Calculated properties

Crystal  System  Functional  Remark  ¹⁴N nuclear quadrupole coupling constant [MHz]  Atomic spin population (Voronoi partitioning) [electrons]
AlN (aluminum nitride)  Sr_Al defect, charge +2, spin 3/2, about Cs symmetry, nucleus: N with 3 Al at 1.90 to 1.94 Å and 1 Sr at 2.30 Å, with the most spin, mean of 3 alike  r²SCAN on HSE06 geometries  the ground state is unsure  4.57  0.698